According to DFT (r2SCAN), a (110)-oriented Fe3Co4 surface (I4/mmm) has a r2SCAN E_ads(H2, molecular) of -0.13 eV. At the r2SCAN, harmonic level, pyrochlore Sc2Si2O7 (Fd-3m) shows a softest optical mode frequency at the Γ point (r2SCAN, negative for an unstable mode) of -27 1/cm, a r2SCAN wavenumber of the highest optical mode at Γ excluding the non-analytical term of 879 1/cm, a softest cell-doubling zone-boundary phonon in r2SCAN (imaginary frequencies given as negative) of -32 1/cm, a phonon ω_min (r2SCAN, negative if imaginary, else 0) of -32 1/cm and a highest phonon frequency calculated with r2SCAN of 938 1/cm. According to DFT (r2SCAN), Zr2AlGe (P21/m) has a density of 6.08 g/cm3, a decomposition energy (negative if stable) of 23 meV/atom, an E_coh of 5.47 eV per atom and a density of states at the Fermi level of 0.44 per eV per atom. According to DFT (r2SCAN), Zr8C4O3 (C2/m) has a modulus of elasticity in shear of 125 GPa and a Young's modulus of 311 GPa. At the r2SCAN, against HSE06's band edges level, a P_Cr center in KLaCr2O8 (P21/c) shows a donor CTL below the CB minimum of 3.87 eV, an energy separation between the deepest defect level and the nearest band edge of 1.83 eV, an acceptor level above the VBM of 1.83 eV, a classical capture barrier height in the configuration coordinate diagram of 0.47 eV and an acceptor PL peak energy of 1.33 eV. At the r2SCAN+rVV10 level, Mg2Pt3In (P4/mmm) shows a modulus of elasticity in shear of 62 GPa and a Young's modulus of 164 GPa. According to DFT (r2SCAN), the (20-1) surface of Cu7AuGa8O16 (C2/m) has a γ_surf of 0.8 J m⁻². At the DFT (r2SCAN) level, a (10-11)-oriented GdIr3B2 surface (P6/mmm) shows a γ_surf of 1.9 J m⁻². According to DFT (r2SCAN), Ti3MoNi (Cmcm) has a density of 6.66 g/cm3, a decomposition energy (negative if stable) of 16 meV/atom, an E_coh of 5.07 eV per atom and a density of states at the Fermi level of 0.82 per eV per atom. According to DFT (r2SCAN), rhombohedral Bi (R-3m) (no spin) has a density of 9.43 g/cm3, an E_coh of 2.28 eV per atom and a density of states at the Fermi level of 0.088 per eV per atom. Experimentally, Bi (R-3m) has a cohesive energy of 207 kJ/mol (atomisation energy). Experimentally, Bi (rhombohedral, R-3m) has a density of 9.78 g/cm³ (293 K). According to r2SCAN+rVV10, K2Y4Cu4Se9 (C2/m) has a V/N of 23 Å3/atom. At the r2SCAN+rVV10 level, ScGeO (P4/nmm) shows a modulus of elasticity in shear of 53 GPa and a Young's modulus of 137 GPa. At the r2SCAN+rVV10 level, a Va_Ge^{0} center in Sc2GeTe4 (C2/m) shows a M_tot(with vacancy) − M_tot(pristine) of 0.00 μ_B. At the hybrid DFT (HSE06) level, Cs2PbO2 (P-1) shows a V/N of 30 Å3/atom. According to DFT (r2SCAN), Ca2Ni9Ga (Cmmm) has a density of 6.88 g/cm3, a decomposition energy (negative if stable) of 7 meV/atom, an E_coh of 4.25 eV per atom and a density of states at the Fermi level of 0.73 per eV per atom. At the r2SCAN+rVV10 level, Cd4BeTe5 (I-4) shows an incompressibility of 46 GPa. At the DFT (r2SCAN) level, the (110) surface of TiVMo2 (Fm-3m) shows an E_vac − EF of 4.6 eV. At the hybrid DFT (HSE06) level, Cu2ZnIn2S5 (C2221) shows a calculated minimum direct energy gap of 1.53 eV, a calculated band gap including spin-orbit coupling of 1.52 eV, a density of 4.56 g/cm3 and a decomposition energy (negative if stable) of 2 meV/atom. According to DFT (r2SCAN), a Va_N^{0} center in hexagonal magnesium boron nitride has a M_tot(with vacancy) − M_tot(pristine) of 0.00 μ_B. At the hybrid DFT (HSE06) level, Al4C2SeS (P3m1) shows a V/N of 17 Å3/atom. At the r2SCAN+rVV10 level, a (001)-oriented Ag2CdSiS4 surface (I-42m) shows a γ_surf of 0.5 J m⁻². According to r2SCAN+rVV10, ZrAuGe2 (P4/mmm) has a V/N of 18 Å3/atom. At the DFT (r2SCAN) level, a (10-10)-oriented NiCuAl surface (P3m1) (no spin) shows a γ_surf of 2.0 J m⁻². At the r2SCAN+U level, Ca16Cr15AsO48 (P-1) shows an E_form of -2.6 eV per atom.